## Ge(111):H (1 H per top Ge), etch step (*Ge)2GeF2 + HCl(g) → (*Ge)GeClF2 + *GeH (HCl breaking the Ge-Ge back bond; once the site has reacted with 1 HF), cell area 1.25 nm²
transition-state theory on HSE06-D3(BJ)//r2SCAN+rVV10 results
remark: r2SCAN+rVV10 missed its lab check on barriers
log10 of the rate of crossing the barrier in s⁻¹ (from the gas at 1 Torr, per free site, 25 °C): -21.1
log10 of the rate of crossing the barrier in s⁻¹ (from the gas at 1 Torr, per free site, 250 °C): -10.8
log10 of the rate of crossing the barrier in s⁻¹ (from the gas at 1 Torr, per free site, 600 °C): -5.2
log10 of the rate constant of crossing the barrier in s⁻¹ (from the adsorbed state, 25 °C): -16.4
log10 of the rate constant of crossing the barrier in s⁻¹ (from the adsorbed state, 250 °C): -4.2
log10 of the rate constant of crossing the barrier in s⁻¹ (from the adsorbed state, 600 °C): 2.4

## α-cristobalite SiO2(101) with 4.9 single silanols per nm², reaction O-WF5* + H2Se → O-WF4(SeH)* + HF (co-reactant's ligand exchange; following O-H* + WF6 → O-WF5* + HF; the grafted W is bonded to one O of the surface), 1.63 nm² cell
transition-state theory on HSE06-D3(BJ)//r2SCAN+rVV10 results
remark: r2SCAN+rVV10 missed its lab check on barriers; a higher saddle may lie on the way
log10 of the rate of crossing the barrier in s⁻¹ (from the gas at 1 Torr, per free site, 100 °C): -8.0
log10 of the rate of crossing the barrier in s⁻¹ (from the gas at 1 Torr, per free site, 200 °C): -6.3
log10 of the rate of crossing the barrier in s⁻¹ (from the gas at 1 Torr, per free site, 300 °C): -5.3
log10 of the rate of crossing the barrier in s⁻¹ (from the gas at 1 Torr, per free site, 400 °C): -4.5
log10 of the rate constant of crossing the barrier in s⁻¹ (from the adsorbed state, 100 °C): -3.6
log10 of the rate constant of crossing the barrier in s⁻¹ (from the adsorbed state, 200 °C): -0.9

## (111) surface of silicon with one Cl atop every top-layer Si atom, etch step F2(g) → F (on its neighbour Si) + F (on the site's own Si), with the surface's Si-Si and Si-Si (the named bond) parted, and Si-Cl formed (the first reaction of F2 near the Si-Si back bond of (*Si)2SiCl2; once the site has reacted with 1 Cl2), 1.15 nm² supercell
transition-state theory on HSE06-D3(BJ)//r2SCAN+rVV10 results
remark: r2SCAN+rVV10 missed its lab check on barriers; a structure isn't fully relaxed; an adsorbed atom starts beneath the surface; another bond may react more easily; includes the strain of a crowded layer
log10 of the rate of crossing the barrier in s⁻¹ (from the gas at 1 Torr, per free site, 25 °C): -9.5
log10 of the rate of crossing the barrier in s⁻¹ (from the gas at 1 Torr, per free site, 250 °C): -3.9
log10 of the rate of crossing the barrier in s⁻¹ (from the gas at 1 Torr, per free site, 600 °C): -0.7